r2SCAN with semicore states predicts that an O atom (bonded to 2 In and 2 Zn at 1.90 to 2.33 Å) in amorphous InGaZnO4 of low density (5.53 g/cm³) (defect-free, quenched sample 6) (remark: such values missed their lab check; a learned potential made the glass) has a NQCC C_Q for ¹⁷O of 2.36 MHz.